Relaxed structures from a DFT study of Pd on Si's site at the perfect screw dislocation in Si (Fd-3m)

They can include metastable forms and reference structures, such as a clean host or a free molecule. Learned potentials proposed many of the starting structures, and made any amorphous part.

The defect in the dipole's cell (PdSi575, charge +2), relaxed in r2SCAN:
576
Lattice="20.3435 -18.8596 1.9249 19.8426 18.8596 -1.9245 0 0 15.3992" pbc="T T T"
Si 28.895 9.825 -0.968
Si 26.658 9.089 -0.752
Si 13.28 8.966 -0.683
Si 24.45 5.939 -0.554
Si 13.277 6.61 -0.618
Si 15.501 9.77 -0.552
Si 24.411 13.009 -0.586
Si 17.767 5.876 -0.46
Si 19.987 6.677 -0.454
Si 19.975 9.037 -0.5
Si 22.198 9.837 -0.546
Si 15.497 12.13 -0.519
Si 22.189 12.199 -0.493
Si 17.717 12.93 -0.45
Si 17.799 3.519 -0.313
Si 17.695 15.288 -0.317
Si 19.907 16.1 -0.3
Si 15.741 0.365 -0.014
Si 22.391 0.419 0.005
Si 39.05 0.382 0.005
Si 19.846 18.454 -0.048
Si 13.574 -0.448 0.058
Si 5.593 0.441 0.079
Si 28.808 0.582 0.102
Si 20.18 -2.745 0.283
Si 24.659 -3.485 0.429
Si 13.504 -2.807 0.369
Si 5.485 2.786 0.362
Si 34.528 3.475 0.372
Si 32.312 2.654 0.477
Si 11.318 -3.697 0.647
Si 26.867 -2.645 0.574
Si 7.716 3.511 0.615
Si 11.308 -6.015 0.719
Si 7.708 5.885 0.715
Si 30.033 6.694 0.825
Si 29.116 -6.623 0.893
Si 30.03 9.047 0.91
Si 29.129 -9.002 0.951
Si 9.055 -6.678 1.037
Si 9.918 9.023 0.986
Si 27.781 6.044 1.138
Si 9.921 6.657 1.062
Si 31.346 -5.888 1.197
Si 27.784 3.738 1.185
Si 12.155 9.765 1.198
Si 25.548 9.849 1.226
Si 31.327 -3.514 1.288
Si 14.409 5.844 1.35
Si 25.544 12.214 1.292
Si 6.763 -2.662 1.374
Si 12.204 2.68 1.358
Si 16.632 6.642 1.44
Si 23.336 6.691 1.395
Si 16.624 9.001 1.388
Si 23.324 9.055 1.363
Si 18.846 9.801 1.425
Si 14.37 12.914 1.393
Si 4.544 -3.486 1.494
Si 33.561 -2.796 1.532
Si 25.611 2.84 1.479
Si 14.426 3.485 1.5
Si 21.113 5.899 1.477
Si 18.836 12.16 1.469
Si 21.055 12.963 1.454
Si 10.287 -0.546 1.609
Si 18.929 2.736 1.643
Si 21.144 3.54 1.618
Si 21.027 15.32 1.598
Si 33.438 -0.452 1.805
Si 2.192 0.415 1.902
Si 12.406 0.357 1.892
Si 19.009 0.384 1.922
Si 35.672 0.356 1.906
Si 25.755 0.526 1.883
Si 16.797 -0.427 1.965
Si 6.675 -0.337 2.026
Si 23.537 -0.34 2.001
Si 19.155 -16.123 2.179
Si 21.365 -15.307 2.202
Si 21.319 -3.515 2.238
Si 16.837 -2.781 2.201
Si 21.347 -12.95 2.34
Si 14.623 -3.581 2.299
Si 23.542 -2.699 2.311
Si 35.647 2.701 2.256
Si 4.359 3.575 2.288
Si 16.884 -12.216 2.373
Si 23.565 -12.145 2.419
Si 16.88 -9.854 2.43
Si 19.102 -9.049 2.393
Si 19.101 -6.686 2.354
Si 14.635 -5.937 2.428
Si 21.322 -5.878 2.373
Si 14.662 -13.02 2.457
Si 23.565 -9.786 2.457
Si 25.782 -6.618 2.545
Si 10.153 -2.77 2.515
Si 28.751 0.634 2.544
Si 31.176 3.5 2.514
Si 12.422 -9.079 2.619
Si 25.785 -8.977 2.6
Si 12.42 -6.732 2.631
Si 27.963 -3.36 2.693
Si 8.812 2.869 2.662
Si 31.16 5.859 2.675
Si 27.986 -5.784 2.763
Si 8.709 0.563 2.935
Si 28.895 9.83 2.891
Si 7.934 -5.865 3.029
Si 28.932 2.889 3.014
Si 32.496 -6.742 3.115
Si 11.056 5.851 3.051
Si 26.67 6.712 3.134
Si 26.664 9.071 3.131
Si 7.944 -3.496 3.153
Si 30.215 -2.756 3.234
Si 11.059 3.485 3.191
Si 13.281 6.634 3.235
Si 13.273 8.997 3.169
Si 24.456 5.903 3.318
Si 19.972 9.03 3.347
Si 15.499 9.779 3.298
Si 22.195 9.829 3.301
Si 15.491 12.138 3.327
Si 24.407 12.998 3.254
Si 34.698 -3.588 3.445
Si 24.491 3.536 3.435
Si 17.759 5.867 3.386
Si 19.981 6.67 3.392
Si 22.187 12.19 3.354
Si 17.711 12.937 3.4
Si 36.912 -2.788 3.544
Si 3.393 -2.718 3.474
Si 15.569 2.699 3.479
Si 17.786 3.508 3.529
Si 17.688 15.296 3.533
Si 22.268 2.758 3.562
Si 19.9 16.104 3.554
Pd 26.97 -0.432 3.729
Si 3.241 -0.377 3.818
Si 36.859 -0.432 3.776
Si 15.614 0.356 3.84
Si 32.392 0.363 3.827
Si 39.068 0.38 3.827
Si 19.827 18.457 3.823
Si 13.385 -0.455 3.938
Si 20.137 -0.403 3.865
Si 5.405 0.437 3.897
Si 22.339 0.406 3.85
Si 22.492 -16.094 4.102
Si 18.022 -15.35 4.134
Si 17.958 -3.565 4.139
Si 20.171 -2.757 4.127
Si 30.217 -0.523 4.083
Si 13.489 -2.801 4.217
Si 5.472 2.796 4.214
Si 34.506 3.481 4.237
Si 18.003 -12.991 4.279
Si 24.686 -12.931 4.345
Si 20.223 -12.185 4.273
Si 20.217 -9.826 4.32
Si 15.757 -6.721 4.34
Si 22.429 -6.667 4.324
Si 17.976 -5.923 4.272
Si 24.627 -3.52 4.31
Si 13.545 -12.235 4.426
Si 15.76 -9.08 4.37
Si 22.438 -9.025 4.369
Si 24.651 -5.876 4.438
Si 32.278 2.685 4.371
Si 26.909 -12.148 4.519
Si 13.542 -9.882 4.5
Si 26.907 -9.793 4.538
Si 11.256 -3.523 4.462
Si 7.657 3.686 4.502
Si 11.265 -5.898 4.556
Si 26.798 -2.657 4.603
Si 7.668 6.004 4.58
Si 29.13 -6.669 4.718
Si 30.015 6.636 4.669
Si 29.133 -9.033 4.781
Si 9.925 9.029 4.835
Si 30.014 9.004 4.754
Si 9.049 -6.666 4.897
Si 9.92 6.67 4.906
Si 31.386 -6.013 5.026
Si 27.801 5.843 5.002
Si 31.392 -3.694 5.089
Si 27.819 3.452 5.077
Si 12.155 9.777 5.074
Si 25.532 9.869 5.072
Si 25.53 12.224 5.144
Si 6.771 -2.694 5.195
Si 12.213 2.65 5.234
Si 14.408 5.832 5.196
Si 23.326 6.69 5.239
Si 16.624 8.999 5.235
Si 23.318 9.053 5.211
Si 14.374 12.914 5.249
Si 4.55 -3.503 5.332
Si 25.63 2.598 5.303
Si 21.104 5.899 5.324
Si 16.63 6.637 5.289
Si 18.847 9.8 5.272
Si 18.84 12.161 5.314
Si 21.061 12.967 5.3
Si 33.577 -2.81 5.371
Si 14.433 3.468 5.352
Si 21.038 15.327 5.443
Si 8.69 0.533 5.457
Si 18.917 2.734 5.486
Si 21.131 3.541 5.459
Si 25.709 0.179 5.638
Si 6.57 -0.371 5.732
Si 33.601 -0.448 5.654
Si 18.989 0.379 5.738
Si 35.783 0.357 5.743
Si 16.793 -0.433 5.765
Si 23.444 -0.426 5.801
Si 2.19 0.413 5.8
Si 12.301 0.326 5.884
Si 19.16 -16.128 6.022
Si 21.371 -15.319 6.047
Si 16.826 -2.786 6.04
Si 14.613 -3.592 6.143
Si 21.262 -3.555 6.094
Si 35.664 2.698 6.096
Si 4.355 3.572 6.144
Si 21.349 -12.961 6.188
Si 16.876 -12.22 6.227
Si 19.092 -9.061 6.246
Si 19.082 -6.704 6.209
Si 21.298 -5.907 6.228
Si 23.468 -2.761 6.167
Si 14.654 -13.02 6.319
Si 23.568 -12.161 6.268
Si 16.872 -9.86 6.283
Si 23.56 -9.806 6.307
Si 14.628 -5.95 6.269
Si 12.404 -9.094 6.442
Si 25.787 -9.031 6.447
Si 12.404 -6.735 6.433
Si 25.778 -6.674 6.396
Si 8.821 2.755 6.369
Si 31.114 3.477 6.417
Si 28 -3.565 6.507
Si 10.162 -2.88 6.508
Si 31.13 5.846 6.541
Si 28.006 -5.915 6.605
Si 30.315 -0.579 6.643
Si 28.889 9.808 6.731
Si 10.267 -0.575 6.788
Si 7.916 -5.861 6.887
Si 30.244 -2.887 6.937
Si 11.04 5.846 6.895
Si 26.659 6.701 6.925
Si 26.656 9.056 6.945
Si 32.495 -6.728 7.007
Si 7.913 -3.496 7.031
Si 28.908 2.737 7.047
Si 11.029 3.478 7.014
Si 13.281 8.964 7.014
Si 24.46 5.858 7.125
Si 13.278 6.608 7.08
Si 15.5 9.77 7.147
Si 22.197 9.836 7.149
Si 24.409 13.01 7.112
Si 24.49 3.474 7.23
Si 17.765 5.874 7.237
Si 19.985 6.675 7.242
Si 19.973 9.036 7.198
Si 15.498 12.13 7.176
Si 22.188 12.199 7.205
Si 17.717 12.93 7.247
Si 34.699 -3.589 7.295
Si 3.411 -2.72 7.316
Si 15.583 2.706 7.338
Si 36.91 -2.786 7.401
Si 22.254 2.741 7.392
Si 17.795 3.517 7.382
Si 17.696 15.288 7.379
Si 19.907 16.102 7.398
Si 32.364 0.318 7.542
Si 19.843 18.457 7.644
Si 3.369 -0.376 7.675
Si 20.079 -0.413 7.703
Si 26.647 -0.429 7.744
Si 36.852 -0.433 7.659
Si 15.739 0.363 7.679
Si 22.286 0.39 7.666
Si 39.046 0.383 7.693
Si 13.571 -0.449 7.754
Si 5.594 0.441 7.779
Si 22.487 -16.092 7.962
Si 18.032 -15.346 7.977
Si 17.933 -3.568 7.991
Si 20.142 -2.764 7.98
Si 28.755 0.521 7.981
Si 18.008 -12.989 8.126
Si 20.226 -12.186 8.119
Si 17.959 -5.927 8.123
Si 24.64 -3.524 8.139
Si 13.501 -2.81 8.068
Si 5.486 2.785 8.062
Si 34.518 3.465 8.077
Si 24.687 -12.933 8.205
Si 20.218 -9.828 8.169
Si 15.747 -9.086 8.222
Si 22.439 -9.029 8.217
Si 15.74 -6.726 8.193
Si 22.431 -6.673 8.173
Si 32.299 2.643 8.192
Si 13.52 -12.235 8.281
Si 13.519 -9.869 8.349
Si 24.653 -5.879 8.278
Si 11.315 -3.702 8.347
Si 26.867 -2.731 8.327
Si 7.718 3.508 8.317
Si 26.903 -12.136 8.42
Si 26.907 -9.788 8.419
Si 11.304 -6.022 8.418
Si 7.71 5.881 8.417
Si 30.014 6.669 8.53
Si 29.145 -9.052 8.646
Si 29.148 -6.695 8.582
Si 30.019 9.028 8.611
Si 9.051 -6.691 8.736
Si 9.926 9.008 8.694
Si 27.764 5.997 8.846
Si 9.925 6.647 8.767
Si 31.359 -5.907 8.892
Si 27.752 3.676 8.91
Si 12.16 9.758 8.9
Si 25.547 9.843 8.915
Si 31.352 -3.532 8.975
Si 23.326 9.039 9.046
Si 25.543 12.21 8.986
Si 6.762 -2.662 9.074
Si 12.205 2.682 9.06
Si 14.409 5.844 9.051
Si 16.633 6.641 9.14
Si 23.339 6.671 9.065
Si 16.623 9.001 9.088
Si 18.845 9.801 9.124
Si 14.377 12.91 9.093
Si 4.543 -3.485 9.194
Si 33.58 -2.804 9.225
Si 25.573 2.769 9.204
Si 14.428 3.485 9.201
Si 21.111 5.893 9.169
Si 18.834 12.16 9.169
Si 21.053 12.964 9.152
Si 10.29 -0.546 9.311
Si 18.923 2.732 9.337
Si 21.14 3.534 9.305
Si 21.025 15.321 9.298
Si 33.472 -0.457 9.483
Si 23.336 -0.394 9.648
Si 2.19 0.416 9.598
Si 12.411 0.357 9.594
Si 18.986 0.38 9.62
Si 25.499 0.417 9.56
Si 35.695 0.357 9.591
Si 16.78 -0.431 9.666
Si 6.675 -0.337 9.727
Si 19.154 -16.124 9.876
Si 21.364 -15.309 9.9
Si 21.275 -3.545 9.934
Si 16.826 -2.786 9.904
Si 21.346 -12.953 10.039
Si 14.614 -3.587 10.001
Si 23.486 -2.735 9.993
Si 35.655 2.701 9.953
Si 4.359 3.574 9.988
Si 16.877 -12.224 10.073
Si 23.564 -12.151 10.119
Si 16.872 -9.863 10.13
Si 19.093 -9.061 10.094
Si 19.085 -6.702 10.054
Si 14.627 -5.944 10.129
Si 21.302 -5.9 10.073
Si 14.654 -13.029 10.159
Si 23.564 -9.793 10.157
Si 25.79 -6.637 10.244
Si 10.155 -2.771 10.214
Si 31.157 3.484 10.231
Si 12.412 -9.091 10.32
Si 25.783 -8.99 10.301
Si 12.412 -6.742 10.332
Si 28.044 -3.518 10.341
Si 28.027 -5.88 10.443
Si 8.813 2.868 10.364
Si 31.153 5.849 10.38
Si 28.806 0.557 10.495
Si 8.71 0.562 10.636
Si 28.894 9.834 10.588
Si 7.933 -5.867 10.726
Si 28.911 2.866 10.748
Si 32.506 -6.751 10.815
Si 11.056 5.853 10.76
Si 26.662 6.725 10.825
Si 26.662 9.08 10.823
Si 7.944 -3.498 10.851
Si 30.258 -2.786 10.924
Si 11.06 3.485 10.896
Si 13.282 6.634 10.938
Si 13.274 8.997 10.874
Si 24.407 12.998 10.948
Si 24.443 5.928 11.004
Si 19.973 9.027 11.045
Si 15.501 9.779 11
Si 22.197 9.823 10.988
Si 15.49 12.138 11.032
Si 22.188 12.187 11.047
Si 34.708 -3.592 11.144
Si 24.459 3.574 11.121
Si 17.762 5.866 11.086
Si 19.985 6.667 11.088
Si 17.711 12.937 11.102
Si 36.92 -2.788 11.244
Si 3.39 -2.717 11.173
Si 15.573 2.699 11.182
Si 17.792 3.507 11.231
Si 17.686 15.296 11.238
Si 22.251 2.764 11.258
Si 19.899 16.104 11.256
Si 26.781 -0.35 11.413
Si 3.237 -0.376 11.517
Si 36.874 -0.433 11.47
Si 32.513 0.36 11.529
Si 39.079 0.382 11.524
Si 19.825 18.457 11.526
Si 13.391 -0.454 11.644
Si 20.102 -0.402 11.573
Si 5.403 0.438 11.597
Si 15.621 0.357 11.551
Si 22.288 0.415 11.552
Si 22.493 -16.093 11.801
Si 18.028 -15.347 11.832
Si 17.952 -3.567 11.842
Si 20.163 -2.755 11.829
Si 30.402 -0.558 11.793
Si 13.491 -2.799 11.921
Si 5.471 2.797 11.914
Si 34.524 3.489 11.936
Si 18.007 -12.988 11.978
Si 24.687 -12.931 12.046
Si 20.226 -12.181 11.973
Si 20.221 -9.821 12.02
Si 15.754 -6.723 12.041
Si 22.44 -6.657 12.02
Si 17.972 -5.924 11.973
Si 24.642 -3.488 11.975
Si 13.54 -12.241 12.128
Si 15.757 -9.083 12.07
Si 22.443 -9.017 12.068
Si 24.662 -5.851 12.125
Si 26.86 -2.665 12.106
Si 32.306 2.684 12.063
Si 26.909 -12.15 12.221
Si 13.538 -9.887 12.2
Si 26.91 -9.796 12.241
Si 11.257 -3.522 12.163
Si 7.657 3.686 12.203
Si 11.266 -5.897 12.255
Si 7.668 6.005 12.283
Si 29.146 -6.689 12.428
Si 30.026 6.663 12.368
Si 29.138 -9.045 12.491
Si 30.022 9.025 12.453
Si 9.049 -6.664 12.595
Si 9.917 6.678 12.615
Si 9.919 9.041 12.552
Si 31.399 -6.025 12.729
Si 27.805 5.909 12.7
Si 31.412 -3.706 12.798
Si 27.811 3.543 12.77
Si 12.154 9.779 12.779
Si 25.531 9.879 12.767
Si 25.529 12.231 12.841
Si 6.771 -2.695 12.893
Si 12.216 2.651 12.936
Si 14.41 5.832 12.898
Si 23.32 6.711 12.934
Si 16.626 8.998 12.936
Si 23.315 9.068 12.907
Si 4.549 -3.503 13.029
Si 25.589 2.795 13.042
Si 21.105 5.904 13.026
Si 16.634 6.637 12.99
Si 18.85 9.799 12.972
Si 18.84 12.16 13.015
Si 14.372 12.915 12.956
Si 21.063 12.962 12.999
Si 33.595 -2.812 13.074
Si 14.437 3.469 13.054
Si 21.038 15.323 13.143
Si 8.689 0.532 13.157
Si 18.923 2.736 13.192
Si 21.135 3.545 13.167
Si 25.686 0.453 13.329
Si 33.672 -0.451 13.368
Si 6.569 -0.371 13.431
Si 16.808 -0.428 13.482
Si 23.473 -0.366 13.473
Si 2.189 0.414 13.501
Si 19.008 0.385 13.468
Si 35.833 0.361 13.453
Si 12.303 0.327 13.587
Si 19.165 -16.125 13.721
Si 21.375 -15.314 13.746
Si 16.834 -2.781 13.747
Si 14.62 -3.586 13.846
Si 21.298 -3.523 13.785
Si 23.513 -2.709 13.845
Si 35.679 2.702 13.795
Si 4.356 3.576 13.844
Si 21.354 -12.956 13.888
Si 16.885 -12.21 13.925
Si 19.102 -9.048 13.945
Si 19.097 -6.688 13.907
Si 21.316 -5.882 13.923
Si 14.665 -13.012 14.018
Si 23.572 -12.153 13.968
Si 16.881 -9.85 13.982
Si 23.566 -9.794 14.005
Si 14.634 -5.943 13.97
Si 12.411 -9.082 14.141
Si 25.792 -9.01 14.143
Si 12.409 -6.725 14.133
Si 25.788 -6.647 14.086
Si 28.004 -3.49 14.15
Si 8.821 2.754 14.069
Si 31.143 3.505 14.095
Si 10.163 -2.879 14.207
Si 31.148 5.87 14.234
Si 28.008 -5.856 14.278
Si 30.395 -0.579 14.282
Si 10.267 -0.574 14.487
Si 7.917 -5.857 14.586
Si 30.254 -2.875 14.631
Si 11.039 5.847 14.597
Si 26.66 6.745 14.628
Si 32.492 -6.726 14.719
Si 7.914 -3.493 14.73
Si 28.928 2.814 14.696
Si 11.028 3.479 14.714
Si 34.695 -3.589 15.007
Si 3.412 -2.721 15.015
Si 15.587 2.707 15.04
Si 24.472 3.588 14.962
Si 36.907 -2.786 15.108
Si 22.27 2.767 15.108
Si 32.402 0.328 15.233
Si 26.688 -0.333 15.349
Si 3.368 -0.377 15.376
Si 20.156 -0.39 15.427
Si 36.859 -0.434 15.381
Si 22.487 -16.09 15.663
Si 18.042 -15.338 15.677
Si 17.962 -3.552 15.691
Si 18.016 -12.981 15.826
Si 20.233 -12.176 15.819
Si 17.974 -5.912 15.822
Si 24.689 -12.927 15.905
Si 20.227 -9.817 15.868
Si 15.758 -9.073 15.92
Si 22.447 -9.012 15.915
Si 15.753 -6.714 15.892
Si 22.445 -6.652 15.869
Si 13.535 -12.217 15.978
Si 13.53 -9.854 16.047
Si 24.666 -5.848 15.97
Si 26.904 -12.125 16.118
Si 26.905 -9.773 16.116
